First-principles data

## WCrO6, sheet, lattice fixed to that of WMoO6
HSE06 results
remark: doubtful
theoretical bandgap: 1.82 eV

## Sr2HfPbO6 [P4/mmm, tetragonal]
HSE06@PBE results
theoretical bandgap: 3.15 eV

## GeSiO4 [C2, monoclinic], under biaxial strain of +2.4% in the (001) plane, other dimensions fixed
PBEsol results
average nearest-neighbour interatomic distance: 1.650 Å
shortest bond length from Ge to its first coordination sphere: 1.727 Å
longest Ge–neighbour distance in the first coordination sphere: 1.745 Å

## VW3 [Cmmm], +1.6% biaxial strain in the (010) plane
PBEsol results
theoretical bandgap: 0.00 eV